La/Ta co-doped tetragonal Hf0.5Zr0.5O2 (P42/nmc) with 12.5% La and 12.5% Ta on the cation sites, 0 GPa, Hf12Zr12La4Ta4O64 quasirandom supercell, single configuration / r2SCAN+rVV10 (remark: this method missed its lab check; the tetragonal cell is distorted, and is tetragonal only on average; the atoms moved further after the cell was relaxed, which leaves some stress) / mean static permittivity (at fixed strain): 32.7 / lowest principal static permittivity (at fixed strain): 26.4 / middle principal static permittivity (at fixed strain): 34.5 / highest principal static permittivity (at fixed strain): 37.1
polar orthorhombic ZrO2 with Ti substituting for 6.25% of the cations, (111) epitaxial film, -2% biaxial strain, alloy modeled by one Zr30Ti2O64 SQS / r2SCAN+rVV10 (remark: not checked against measurements) / mean static permittivity (at fixed strain): 25.4 / static permittivity normal to the film (at fixed strain): 26.9 / mean optical permittivity: 5.19 / static permittivity along the long axis a (at fixed strain): 21.7 / static permittivity along b (at fixed strain): 26.7 / static permittivity along the polar axis c (at fixed strain): 27.7